## HfPd (Pm-3m)
PBEsol results
volume: 17.6 Å³ per atom

## GeIr3PdSi (Pmma, orthorhombic)
MACE-MPA-0 (machine-learned potential) results
volume: 14.5 Å³ per atom

## Al4AuLi (Cccm, orthorhombic)
PBEsol results
volume: 16.1 Å³ per atom

## IrAgCdSn (P21), -1.6% biaxial strain in the (100) plane
PET-OMAD-S (machine-learned potential) results
volume: 17.9 Å³ per atom